First-principles data

We ran PBEsol on HSE06 geometries on a Sn–H defect pair (Sn_Ga–H_i) in alpha-gallium nitride (charge +1, spin 1/2, about Cs symmetry, nucleus: N with 3 Ga at 1.95 to 1.96 Å and 1 Sn at 2.07 Å, 2.07 Å from the atom with the most spin, mean of 2 alike) (remark: this charge is never the stable one) and found that its isotropic ¹⁴N hyperfine coupling a is 26.1 MHz, its axial ¹⁴N hyperfine coupling b (A∥ = a + 2b) is 4.85 MHz, its quadrupole coupling eQVzz/h of ¹⁴N is 0.55 MHz and its net spin on the atom (in its Voronoi cell) is 0.099 electrons.